Simulation summary

Q: What does r2SCAN+rVV10 give for Sr2LaGe3O9 (No. 164)?
A: The bulk elastic modulus is 189 GPa.

Task: estimate the DFT (r2SCAN) result for MgPdCu2AuBi (No. 8).
Answer: total magnetic moment per atom 0.0 μB/atom

Q: What does DFT (r2SCAN) give for Tl5Fe8Te10 (I4/m)?
A: The bulk elastic modulus is 31 GPa.

Q: What does r2SCAN+rVV10 give for the (031) surface of MgAl2Te4 (Amm2) (remark: may be polar)?
A: The specific surface energy is 0.4 J/m².

Task: estimate the r2SCAN+rVV10 result for AlGeSe3 (No. 148).
Answer: atomic volume 23 Å3/atom

Q: What does r2SCAN, harmonic give for CaMnB4 (No. 55)?
A: The softest optical mode frequency at the Γ point (r2SCAN, negative for an unstable mode) is 159 1/cm, the highest Γ-point phonon frequency without LO-TO splitting (r2SCAN) is 907 1/cm, the lowest cell-doubling phonon frequency (r2SCAN, negative if imaginary) is 94 1/cm, the largest imaginary phonon frequency (r2SCAN, given as negative, 0 if none) is 0 1/cm, the r²SCAN maximum phonon frequency ω_max is 907 1/cm and the phonon DOS centroid (r2SCAN) is 496 1/cm.

Q: What does DFT (r2SCAN) give for Mg3B5C (No. 189) (spin-orbit: if heavy)?
A: The electrical resistivity due to phonon scattering at 300 K in the direction of highest conductivity (r²SCAN plus any spin-orbit coupling correction) is 2.86 μΩ-cm, the ratio of worst-direction to best-direction resistivity in r2SCAN, after any SOC correction is 1.25, the r2SCAN Ziman electron-phonon resistivity at 77 K, SOC-corrected where applicable is 0.07 μΩ-cm, the temperature coefficient of the phonon-limited resistivity at 300 K (r2SCAN, with any spin-orbit correction) is 0.686 % per K, the Drude relaxation time at 300 K (r2SCAN, with any spin-orbit correction) is 46.0 fs and the ħω_p (r2SCAN, incl. any SOC correction) is 5.68 eV.

Q: What does DFT (PBEsol) give for the (001) surface plane of Mg6Pd3Sn (No. 123)?
A: The work function is 4.3 eV.

Task: estimate the DFT (PBEsol) result for CsAg2TaTe3Se (Ama2).
Answer: modulus of rigidity (G) 7 GPa and Young's modulus (Y) 17 GPa

Task: estimate the hybrid DFT (HSE06) result for Hg2CdSeS2 (No. 36).
Answer: computed energy gap 0.8 eV

Task: estimate the r2SCAN+rVV10 result for Ba4Bi3TeO12 (No. 148).
Answer: minimum plasma energy over polarizations 0.35 eV, ratio of the two largest principal plasma energies (smaller/larger) 1, fraction of incident solar radiation absorbed by a flat surface 83 %, luminous transmittance in daylight (200 nm film) 39 %, −ε′/ε″ (555 nm) 0.00 and reflectance (555 nm) 16 %

Q: What does r2SCAN, at 300 K with vibrations give for WRu3 (No. 194)?
A: The vibrationally corrected r²SCAN volume at 300 K is 14.14 Å3/atom.